| Formula | Symmetry | Case | Theory | Distance from the Bi atom to its nearest neighbour, Se (charge 0) [Å] | Displacement of the Bi atom from the lattice site (charge 0) [Å] |
|---|---|---|---|---|---|
| arsenic triselenide | C2/m | Bi_{As}, Wyckoff position 4i, 3-fold coordinated by Se, average bond length 2.47 Å | r2SCAN+rVV10 | 2.71 | 0.30 |